Simulation summary

Within DFT (PBEsol), Lu3In3Te5Se (Cm) (remark: doubtful: it relaxed to a cell whose proportions differ from the given one's by over 8%) is found to have an enthalpy of mixing ΔH_mix from the R3m end members LuInSe2 and LuInTe2 of 1.436 meV/atom.